Computed values

formula & space group & system & theory & remark & defect formation energy [eV] \\
\hline
Al3GaN4 & Pm-3m & neutral Al vacancy, 32-atom cell, from the pure elements & PBEsol & - & 7.5 \\
Ti$_3$NbAl$_2$C$_2$ & P3m1 & neutral vacancy on the C sublattice (next to 6 Ti), relative to the pure elements, supercell of 32 atoms & PBEsol & - & 3.1 \\
Ba$_2$SrTi$_3$O$_9$ & P4mm & neutral vacancy on the O sublattice (site 3 of 6), relative to the pure elements, supercell of 30 atoms & SevenNet-0 (machine-learned potential) & - & 5.4 \\
ZrMoSe$_2$Te$_2$ & Pm & neutral vacancy on the Mo sublattice, relative to the pure elements, supercell of 24 atoms & rev-vdW-DF2 & - & 3.2 \\
Ba$_3$SrTa$_2$O$_9$ & P$\bar{3}$m1 & neutral vacancy on the O sublattice (6-fold site), relative to the pure elements, supercell of 30 atoms & vdW-DF-cx & doubtful: it includes the strain energy of another functional's geometry & 6.5 \\
ordered Sn$_{0.1}$Si$_{0.9}$ & Cm & neutral vacancy on the Si sublattice (site 6 of 9), Si-rich environment, 30 atoms per supercell & r2SCAN & - & 3.7 \\
ordered Zr$_{0.5}$Ti$_{0.5}$H & Pmmm & neutral vacancy on the Ti sublattice, relative to the pure elements, supercell of 32 atoms & PBEsol & - & 2.8 \\
β-Si$_3$N$_4$ & P6$_3$/m & neutral vacancy on the Si sublattice, Si-rich environment, 28 atoms per supercell & PBEsol & - & 11.9 \\
SnSi3Ge4 & P-43m & neutral Si interstitial, 32-atom cell, from the pure elements & optB88-vdW & doubtful: it includes the strain energy of another functional's geometry & 4.3 \\
Hf$_2$TiVO$_8$ & Pm & neutral vacancy on the O sublattice (site 1 of 8), relative to the pure elements, supercell of 24 atoms & r2SCAN & doubtful: it includes the strain energy of another functional's geometry & 5.9 \\
BaCuP & P63/mmc & neutral Ba vacancy, 24-atom cell, from the pure elements & LDA & - & 3.5 \\
ordered HfS$_{1.5}$Se$_{0.5}$ & P3m1 & neutral native S interstitial, relative to the pure elements, supercell of 24 atoms & MACE-MPA-0+D3(BJ) (machine-learned potential) & - & 1.2 \\
BaNi$_2$P$_4$ & I4/mmm & neutral vacancy on the Ni sublattice, relative to the pure elements, supercell of 28 atoms & PBE & doubtful: it includes the strain energy of another functional's geometry & 1.5 \\
ordered In$_{0.5}$Ga$_{0.25}$Al$_{0.25}$As & R3m & neutral vacancy on the Al sublattice, relative to the pure elements, supercell of 32 atoms & BLYP & doubtful: it includes the strain energy of another functional's geometry & 3.0 \\
ordered Ga$_{0.625}$Al$_{0.375}$As & P3m1 & neutral As-on-Al antisite (site 3 of 3), relative to the pure elements, supercell of 48 atoms & r2SCAN & - & 2.6 \\
BiSb3Te6 & Cm & neutral Te vacancy (site 4 of 6), 30-atom cell, from the pure elements & LDA & doubtful: it includes the strain energy of another functional's geometry & 1.7 \\